When Cu2O:N ([N] = 10^16 cm⁻³, growth temperature 1100 °C, anion share 1) is calculated with VASP (PBEsol), the log10 of the free hole concentration p in cm⁻³ is 20.81, the log₁₀(solubility/cm⁻³) is 16.30 and the supersaturation Δμ is -0.0817 eV. When WS2 doped to 10^20.5 cm⁻³ with tantalum, grown at 950 °C in 10^−3.5 bar of hydrogen with the anion chemical potential a fraction 0.3 of the way from the anion-poor to the anion-rich limit, and subsequently annealed at 425 °C is calculated with our DFT code (r2SCAN) (remark: hydrogen from H2 or its compound with the anion, whichever gives it the lower chemical potential), the log10 of the free hole concentration p in cm⁻³ is 20.50 and the supersaturation Δμ is -0.152 eV. When GaAs doped to 10^17.23 cm⁻³ with beryllium, grown at 650 °C in 10^−1 bar of hydrogen with the anion chemical potential a fraction 0.57 of the way from the anion-poor to the anion-rich limit, and subsequently annealed at 550 °C is calculated with VASP (PBEsol), the log10 of the free hole concentration p in cm⁻³ is 17.21, the log₁₀(solubility/cm⁻³) is 20.61 and the supersaturation Δμ is -1.11 eV. We ran VASP (PBEsol with hybrid band edges) on WSe2:Ta ([Ta] = 10^20.7 cm⁻³, growth temperature 1000 °C, anion share 0.6) and found that its log10 of the free hole concentration p in cm⁻³ is 20.70, its acceptor ionization energy is 0.158 eV and its supersaturation Δμ is -0.0351 eV. We ran VASP (PBEsol with hybrid band edges) on germanium (dopant: gallium, concentration: 10^19.63 atoms/cm³, growth temperature: 850 °C) and found that its log10 of the free hole concentration p in cm⁻³ is 19.63, its acceptor ionization energy is 0.00817 eV and its supersaturation Δμ is -0.610 eV. When 3C-SiC:Al ([Al] = 10^17 cm⁻³, growth temperature 1900 °C, anion share 1) is calculated with VASP (PBEsol), the log10 of the free hole concentration p in cm⁻³ is 16.98, the log10 of the compensating charge density in cm⁻³ is 14.93 and the supersaturation Δμ is -1.70 eV. When GaAs, doped with 10^18.3 cm⁻³ Mg, grown at 800 °C with anion share 0.5 is calculated with VASP (PBEsol with hybrid band edges), the log10 of the free hole concentration p in cm⁻³ is 18.30, the log10 of the compensating charge density in cm⁻³ is 15.04 and the supersaturation Δμ is -0.150 eV. When GaAs, doped with 10^20.21 cm⁻³ Zn, grown at 1000 °C with anion share 0.7 and 10^−1 bar of hydrogen, annealed at 475 °C is calculated with VASP (PBEsol with hybrid band edges), the log10 of the free hole concentration p in cm⁻³ is 20.16, the acceptor ionization energy is 0.0223 eV, the log10 of the compensating charge density in cm⁻³ is 19 and the supersaturation Δμ is -0.111 eV. When ZnTe:Li ([Li] = 10^18.5 cm⁻³, growth temperature 1000 °C, anion share 1) is calculated with VASP (PBEsol), the log10 of the free hole concentration p in cm⁻³ is 19.52, the acceptor ionization energy is 0.0447 eV, the log₁₀(solubility/cm⁻³) is 21.12 and the supersaturation Δμ is -0.788 eV. We ran VASP (PBEsol) on SnSe with 20% SnS, doped with 10^19.6 cm⁻³ Na, grown at 550 °C with anion share 1 and found that its log10 of the free hole concentration p in cm⁻³ is 20.17, its log10 of the compensating charge density in cm⁻³ is 13.74, its log₁₀(solubility/cm⁻³) is 20.67 and its supersaturation Δμ is -0.337 eV. When SnS:Na ([Na] = 10^19.83 cm⁻³, growth temperature 700 °C, anion share 1) is calculated with HSE (33% exact exchange) defect energies in mass action, the log10 of the free hole concentration p in cm⁻³ is 19.94, the log10 of the compensating charge density in cm⁻³ is 16.36, the log₁₀(solubility/cm⁻³) is 20.22 and the supersaturation Δμ is -0.151 eV. When BP:Be ([Be] = 10^18.95 cm⁻³, growth temperature 1100 °C, anion share 0.15) is calculated with our DFT code (r2SCAN), the log10 of the free hole concentration p in cm⁻³ is 18.77, the acceptor ionization energy is 0.0727 eV, the log₁₀(solubility/cm⁻³) is 19.44 and the supersaturation Δμ is -0.256 eV. We ran VASP (PBEsol) on WSe2:As ([As] = 10^18.5 cm⁻³, growth temperature 650 °C, anion share 0.3) and found that its log10 of the free hole concentration p in cm⁻³ is 18.19, its acceptor ionization energy is 0.0789 eV, its log₁₀(solubility/cm⁻³) is 19.00 and its supersaturation Δμ is -0.135 eV. When SnSe:Na ([Na] = 10^19.55 cm⁻³, growth temperature 550 °C, anion share 1) is calculated with our DFT code (r2SCAN), the log10 of the free hole concentration p in cm⁻³ is 20.15, the log10 of the compensating charge density in cm⁻³ is 14.59, the log₁₀(solubility/cm⁻³) is 20.46 and the supersaturation Δμ is -0.244 eV. We ran HSE (25% exact exchange in Si, 33% in Ge) defect energies with mass action on annealed B-doped Si (B content 10^20.4 cm⁻³, growth temperature 1200 °C, hydrogen pressure during growth 10^−4 bar, annealing temperature 600 °C) and found that its log10 of the free hole concentration p in cm⁻³ is 20.40, its log10 of the compensating charge density in cm⁻³ is 12.76 and its supersaturation Δμ is 0.420 eV. When (Ge, Te) co-doped GaAs–21% GaP (10^20.2 cm⁻³ Ge, 10^18.8 cm⁻³ Te) annealed at 475 °C after growth at 1000 °C in 10^−1 bar of hydrogen at anion share 0 is calculated with our DFT code (r2SCAN), the log10 of the free hole concentration p in cm⁻³ is 20.15, the log₁₀(solubility/cm⁻³) is 20.35 and the supersaturation Δμ is -0.0759 eV.